DFT results

Zr2Rh contact to InGaAs2(110); r2SCAN meta-GGA; interfacial energy per unit area (γ_int) -0.39 J/m²
Fm-3m LaSe(100) on P4/mmm TaRu(101); r2SCAN+rVV10; work of separation W_sep 1.96 J/m²; shortest interfacial contact distance 2.74 Å; contact potential difference Φ(LaSe) − Φ(TaRu) -2.41 eV
BeCu on ZnO(0001); r2SCAN meta-GGA; interfacial energy per unit area (γ_int) -2.32 J/m²
1L-GaTe contacted by IrO2(110); r2SCAN+rVV10 with HSE06 band edges (remark: this method failed a lab check: a barrier's change between two contacts, against spectra); electron barrier height 1.253 eV; hole barrier height 0.869 eV
Ag contact to β-Ga2O3(010); r2SCAN with HSE06 band edges (remark: this method failed its lab check); electron barrier height 1.39 eV; hole barrier height 2.80 eV
interface between Ir(111) and Ni2B(112); r2SCAN+rVV10; work of separation W_sep 4.54 J/m²; adhesion energy W_ad (capped at twice the metal's surface energy) 4.54 J/m²; contact angle θ 56 deg; interfacial separation 1.80 Å
P2/c ZnWO4(010) on R-3c FeBO3(10-11); r2SCAN+rVV10 with HSE06 band edges; ΔE_v (ZnWO4 relative to FeBO3) -0.15 eV; ΔE_c (ZnWO4 relative to FeBO3) 0.46 eV
Bi3Ag on amorphous HfO2; r2SCAN with HSE06 band edges (remark: a learned potential made the glass; doubtful); hole barrier height 3.508 eV